Simulation summary

Cu₄TiS₄ (P4̄3m), S-site P (P_S) | the study of a defect (r2SCAN, against HSE06's band edges) | defect formation energy (DFE) with E_F at the center of the band gap, under defect-favoring growth conditions: 0.91 eV
orpiment (As2S3) (P21/c), Ge on As's site | the study of a defect (r2SCAN+rVV10, against HSE06's band edges) | defect formation energy (DFE) with E_F at the center of the band gap, under defect-favoring growth conditions: 0.94 eV
NaLi₂BO₃ (P2₁/m), O vacancy (V_O) | the study of a defect (r2SCAN, against HSE06's band edges) | defect formation energy (DFE) with E_F at the center of the band gap, under defect-favoring growth conditions: 1.40 eV
Mg3ZnO4 (Pm-3m), interstitial H | the study of a defect (r2SCAN, against HSE06's band edges, with one trapped carrier's self-interaction removed) | defect formation energy (DFE) with E_F at the center of the band gap, under defect-favoring growth conditions: 2.16 eV
Na2MgSbBr (P4/nmm), Na vacancy | the study of a defect (r2SCAN, against HSE06's band edges) | defect formation energy (DFE) with E_F at the center of the band gap, under defect-favoring growth conditions: 0.13 eV
Ge₃SiO (P3), H interstitial (Hᵢ) | the study of a defect (r2SCAN, against HSE06's band edges) | defect formation energy (DFE) with E_F at the center of the band gap, under defect-favoring growth conditions: 1.54 eV
ordered ZnSe₀.₇₅S₀.₂₅ (P4̄3m), Se-site As (As_Se) | the study of a defect (r2SCAN, against HSE06's band edges, with one trapped carrier's self-interaction removed) | defect formation energy (DFE) with E_F at the center of the band gap, under defect-favoring growth conditions: 0.55 eV
CsRbBeSiTe₄ (C2), Si-site Al (Al_Si) | the study of a defect (r2SCAN+rVV10, against HSE06's band edges, with one trapped carrier's self-interaction removed) | defect formation energy (DFE) with E_F at the center of the band gap, under defect-favoring growth conditions: 0.26 eV
KAgSnTe2 (Pnma), interstitial H | the study of a defect (r2SCAN+rVV10, against HSE06's band edges) | defect formation energy (DFE) with E_F at the center of the band gap, under defect-favoring growth conditions: 1.53 eV
AgGaAl₂S₅ (P2₁), S-site P (P_S) | the study of a defect (r2SCAN, against HSE06's band edges, with one trapped carrier's self-interaction removed) | defect formation energy (DFE) with E_F at the center of the band gap, under defect-favoring growth conditions: 0.29 eV
Ba₂BiAlS₅ (Pnma), Al-site Mg (Mg_Al) | the study of a defect (r2SCAN+rVV10, against HSE06's band edges, with one trapped carrier's self-interaction removed) | defect formation energy (DFE) with E_F at the center of the band gap, under defect-favoring growth conditions: 0.21 eV
La₄Mg₃O₉ (Cmc2₁), La-site Ca (Ca_La) | the study of a defect (r2SCAN, against HSE06's band edges, with one trapped carrier's self-interaction removed) | defect formation energy (DFE) with E_F at the center of the band gap, under defect-favoring growth conditions: -0.22 eV
NaInSi₂P₄ (I4̄), Si-site Al (Al_Si) | the study of a defect (r2SCAN, against HSE06's band edges) | defect formation energy (DFE) with E_F at the center of the band gap, under defect-favoring growth conditions: 0.25 eV
AgAlSeS (Pna2₁), Al-site Be (Be_Al) | the study of a defect (r2SCAN+rVV10, against HSE06's band edges, with one trapped carrier's self-interaction removed) | defect formation energy (DFE) with E_F at the center of the band gap, under defect-favoring growth conditions: 0.41 eV
RbSnBr₃ (Pnma), H interstitial (Hᵢ) | the study of a defect (r2SCAN, against HSE06's band edges) | defect formation energy (DFE) with E_F at the center of the band gap, under defect-favoring growth conditions: 0.94 eV
BaNb₂O₆ (P3̄), H interstitial (Hᵢ) | the study of a defect (r2SCAN, against HSE06's band edges, with one trapped carrier's self-interaction removed) | defect formation energy (DFE) with E_F at the center of the band gap, under defect-favoring growth conditions: 0.22 eV
Al₁₆P₈I₁₃Br₁₁ (P1), I-site Te (Te_I) | the study of a defect (r2SCAN, against HSE06's band edges) | defect formation energy (DFE) with E_F at the center of the band gap, under defect-favoring growth conditions: 0.69 eV
B4As3S4 (P-3), interstitial H | the study of a defect (r2SCAN+rVV10, against HSE06's band edges) | defect formation energy (DFE) with E_F at the center of the band gap, under defect-favoring growth conditions: 1.84 eV
GaAl3Sb2As2 (P-4m2), interstitial H | the study of a defect (r2SCAN+rVV10, against HSE06's band edges) | defect formation energy (DFE) with E_F at the center of the band gap, under defect-favoring growth conditions: 1.46 eV
B₇AsP₆ (R3m), H interstitial (Hᵢ) | the study of a defect (r2SCAN, against HSE06's band edges) | defect formation energy (DFE) with E_F at the center of the band gap, under defect-favoring growth conditions: 3.10 eV
La₂MgO₄ (Cmce), La-site Ca (Ca_La) | the study of a defect (r2SCAN, against HSE06's band edges, with one trapped carrier's self-interaction removed) | defect formation energy (DFE) with E_F at the center of the band gap, under defect-favoring growth conditions: -0.02 eV
Sc2GaAlTe6 (P21/m), interstitial H | the study of a defect (r2SCAN, against HSE06's band edges) | defect formation energy (DFE) with E_F at the center of the band gap, under defect-favoring growth conditions: 1.57 eV
Th₂ZrO₆ (C2/c), O vacancy (V_O) | the study of a defect (r2SCAN, against HSE06's band edges) | defect formation energy (DFE) with E_F at the center of the band gap, under defect-favoring growth conditions: -1.87 eV
LiAgSiTe₃ (Cc), H interstitial (Hᵢ) | the study of a defect (r2SCAN+rVV10, against HSE06's band edges) | defect formation energy (DFE) with E_F at the center of the band gap, under defect-favoring growth conditions: 0.95 eV
hexagonal Bi₂Ge₂Te₅ (P3̄m1), Ge-site Cu (Cu_Ge) | the study of a defect (r2SCAN+rVV10, against HSE06's band edges) | defect formation energy (DFE) with E_F at the center of the band gap, under defect-favoring growth conditions: 0.13 eV
NaGeB3 (R-3m), Ga on Ge's site | the study of a defect (r2SCAN+rVV10, against HSE06's band edges) | defect formation energy (DFE) with E_F at the center of the band gap, under defect-favoring growth conditions: 0.84 eV
rock-salt MgS, Mg-site Cu (Cu_Mg) | the study of a defect (r2SCAN, against HSE06's band edges) | defect formation energy (DFE) with E_F at the center of the band gap, under defect-favoring growth conditions: 0.67 eV
ordered Sn₁.₅Ge₀.₅O₃ (R3), O-site N (N_O) | the study of a defect (r2SCAN+rVV10, against HSE06's band edges, with one trapped carrier's self-interaction removed) | defect formation energy (DFE) with E_F at the center of the band gap, under defect-favoring growth conditions: 1.43 eV
chalcopyrite BeCN2 (I-42d), interstitial Cu | the study of a defect (r2SCAN, against HSE06's band edges) | defect formation energy (DFE) with E_F at the center of the band gap, under defect-favoring growth conditions: 9.49 eV | E_f(Cu_i) at E_F = E_VBM + E_g/2 with μ_Cu at its elemental value: 9.49 eV
defect chalcopyrite CdAl₂Se₄, Al-site Be (Be_Al) | the study of a defect (r2SCAN+rVV10, against HSE06's band edges, with one trapped carrier's self-interaction removed) | defect formation energy (DFE) with E_F at the center of the band gap, under defect-favoring growth conditions: 0.44 eV
Sr3LaAlNb4SiO14 (P21), interstitial H | the study of a defect (r2SCAN, against HSE06's band edges) | defect formation energy (DFE) with E_F at the center of the band gap, under defect-favoring growth conditions: 0.24 eV
CsLaCdTe₃ (Cmcm), La-site Ca (Ca_La) | the study of a defect (r2SCAN, against HSE06's band edges, with one trapped carrier's self-interaction removed) | defect formation energy (DFE) with E_F at the center of the band gap, under defect-favoring growth conditions: -0.10 eV | defect PL peak position: 1.10 eV | defect capture barrier E_b (classical): 0.36 eV